First-principles data

| compound | space group | method | reflectivity (450 nm) [%] | reflectivity (550 nm) [%] | reflectivity (633 nm) [%] | reflectivity (650 nm) [%] |
|---|---|---|---|---|---|---|
| Y₃Ru₂Ga₃ | Cmcm, no. 63 | DFT-r2SCAN | 47 | 52 | 57 | 57 |
| Zr2MnFe3 | R-3m | DFT-r2SCAN | 55 | 60 | 60 | 60 |